First-principles data

HSE06 gives a pair made of Sc incorporated on the Al sublattice and B incorporated on the Al sublattice in wurtzite AlN (space group P63mc) (charge +1, spin 1/2, about Cs symmetry) a net spin on all the Al atoms of 0.01 electrons, a net spin on all the B atoms of 0.00 electrons, a net spin on all the N atoms of 0.99 electrons and a net spin on all the Sc atoms of 0.00 electrons.

r2SCAN on HSE06 geometries predicts that a pair made of a Cu interstitial defect and C incorporated on the O sublattice in α-Al2O3 (space group R-3c) (charge +1, spin 1, about C1 symmetry) has a net spin on all the Al atoms of 0.13 electrons, a net spin on all the C atoms of 0.93 electrons, a net spin on all the Cu atoms of 0.50 electrons and a net spin on all the O atoms of 0.43 electrons.